Crystal & System & Functional & Proportion of Mo 4d character in the extra electron's orbital in the optimised anion structure [%] & Proportion of N 2p character in the extra electron's orbital in the optimised anion structure [%] & Proportion of C 2p character in the extra electron's orbital in the optimised anion structure [%] & Proportion of Mo 5s character in the extra electron's orbital in the optimised anion structure [%] & Root-mean-square orbital radius r_rms of the excess electron (relaxed anion) [angstrom] \\
\hline
gaseous MoCl(NCMe)2 & name: bis(acetonitrile)chloromolybdenum & ωB97M-V//ωB97X-D3(BJ) & 74 & 7 & 6 & 6 & 1.6 \\